When a (001) film of MnSi2 (about 15 Å thick) is calculated with WC, the DOS within ~0.2 eV of EF is 0.541 states/eV per atom, the spin polarisation in the vicinity of the Fermi level is 61.22 % and the highest spin magnetic moment among all atomic sites is 1.037 Bohr magnetons.